First-principles data

r2SCAN run on Zn2Rh5FeB2 (space group P4/mbm) finished: number of electrons in occupied 2p states per B atom = 2.4, EF-referenced center of mass of the occupied B 2p partial DOS = -4.93 eV
r2SCAN run on Nb3Hf (space group Immm) finished: number of electrons in occupied 5d states per Hf atom = 2.9, EF-referenced center of mass of the occupied Hf 5d partial DOS = -1.59 eV, number of electrons in occupied 4d states per Nb atom = 4.3, EF-referenced center of mass of the occupied Nb 4d partial DOS = -1.56 eV